Computed values

At the PET-OMAD-S (machine-learned potential) level, ZrTaC2 in R-3m (1 + 1 superlattice) shows a G_VRH of 160.4 GPa, a VRH-averaged elastic modulus E of 398.5 GPa, a ν_VRH of 0.242, a polycrystalline P-wave velocity of 6.701 km s⁻¹, a transverse elastic wave velocity in the polycrystal of 3.910 km s⁻¹ and a Debye temperature (elastic) of 568.5 K. At the MACE-MPA-0 (machine-learned potential) level, orthorhombic Sr₂Y₂CuAgSeSTe₄ in Amm2 (superlattice, 1/1 stacking) shows a G_VRH of 23.11 GPa, a VRH-averaged elastic modulus E of 57.83 GPa, a highest Γ-point phonon frequency of the simulation cell of 219.1 cm^-1, a ν_VRH of 0.252, a polycrystalline P-wave velocity of 3.511 km s⁻¹ and a transverse elastic wave velocity in the polycrystal of 2.023 km s⁻¹. At the PET-MAD-S 1.6 (machine-learned potential) level, tetragonal Sc₂Ag₂Cu₂InGa in P4̄m2 (superlattice, 1/1 stacking) shows a G_VRH of 31.76 GPa, a VRH-averaged elastic modulus E of 85.33 GPa, a ν_VRH of 0.343, a polycrystalline P-wave velocity of 4.191 km s⁻¹, a transverse elastic wave velocity in the polycrystal of 2.047 km s⁻¹ and a Debye temperature (elastic) of 266.8 K. According to PET-OMat-S (machine-learned potential), La2Pd4Sb2AsP in P-4m2 (1 + 1 superlattice) has a G_VRH of 26.95 GPa, a VRH-averaged elastic modulus E of 74.21 GPa, a highest Γ-point phonon frequency of the simulation cell of 244.9 cm^-1, a ν_VRH of 0.377, a polycrystalline P-wave velocity of 4.063 km s⁻¹ and a transverse elastic wave velocity in the polycrystal of 1.807 km s⁻¹. According to PET-OMAD-S (machine-learned potential), orthorhombic NbVRe₂B₄ in Amm2 has a G_VRH of 162.8 GPa, a VRH-averaged elastic modulus E of 410.6 GPa, a highest Γ-point phonon frequency of the simulation cell of 795.6 cm^-1, a ν_VRH of 0.261, a polycrystalline P-wave velocity of 6.555 km s⁻¹ and a transverse elastic wave velocity in the polycrystal of 3.727 km s⁻¹. According to SevenNet-l3i5 (machine-learned potential), monoclinic HfTiN in P2/m has a G_VRH of 55.94 GPa, a VRH-averaged elastic modulus E of 151.2 GPa, a highest Γ-point phonon frequency of the simulation cell of 483.6 cm^-1, a ν_VRH of 0.351, a polycrystalline P-wave velocity of 5.109 km s⁻¹ and a transverse elastic wave velocity in the polycrystal of 2.447 km s⁻¹. According to PET-OMAD-S (machine-learned potential), orthorhombic TiTaRe₂Mo₂ in Imm2 (superlattice, 1/1 stacking) has a G_VRH of 64.64 GPa, a VRH-averaged elastic modulus E of 178.1 GPa, a highest Γ-point phonon frequency of the simulation cell of 339.1 cm^-1, a ν_VRH of 0.378, a polycrystalline P-wave velocity of 4.931 km s⁻¹ and a transverse elastic wave velocity in the polycrystal of 2.186 km s⁻¹. At the SevenNet-0+D3(BJ) (machine-learned potential) level, triclinic La₂AgAuO₄ in P1̄ (superlattice, 1/1 stacking) shows a G_VRH of 29.47 GPa, a VRH-averaged elastic modulus E of 80.23 GPa, a highest Γ-point phonon frequency of the simulation cell of 550.3 cm^-1, a ν_VRH of 0.361, a polycrystalline P-wave velocity of 4.271 km s⁻¹ and a transverse elastic wave velocity in the polycrystal of 1.992 km s⁻¹. According to PET-OMat-S+D3(BJ) (machine-learned potential), Cs2LuScTe4 in R-3m (1 + 1 superlattice) has a G_VRH of 18.79 GPa, a VRH-averaged elastic modulus E of 46.99 GPa, an elastic modulus C11 of 54.49 GPa, an elastic modulus C12 of 15.50 GPa, an elastic modulus C13 of 20.26 GPa and an elastic modulus C33 of 62.60 GPa. At the MACE-MPA-0 (machine-learned potential) level, tetragonal Ti₄CoCuAl₄ in P4mm (superlattice, 2/2 stacking) shows a G_VRH of 69.57 GPa, a VRH-averaged elastic modulus E of 178.1 GPa, a ν_VRH of 0.280, a polycrystalline P-wave velocity of 6.964 km s⁻¹, a transverse elastic wave velocity in the polycrystal of 3.852 km s⁻¹ and a Debye temperature (elastic) of 518.8 K. According to PET-OMat-S (machine-learned potential), monoclinic Ba₂Sr₂Hg₃Ga in Pm (superlattice, 2/2 stacking) has a G_VRH of 5.41 GPa, a VRH-averaged elastic modulus E of 14.99 GPa, a ν_VRH of 0.385, a polycrystalline P-wave velocity of 2.110 km s⁻¹, a transverse elastic wave velocity in the polycrystal of 0.911 km s⁻¹ and a Debye temperature (elastic) of 93.08 K. According to PET-MAD-S 1.6 (machine-learned potential), Sr4CaCdN2Bi2 in P4/mmm (1 + 1 superlattice) has a G_VRH of 37.74 GPa, a VRH-averaged elastic modulus E of 90.28 GPa, an elastic modulus C11 of 98.45 GPa, an elastic modulus C12 of 14.41 GPa, an elastic modulus C13 of 29.39 GPa and an elastic modulus C33 of 104.4 GPa.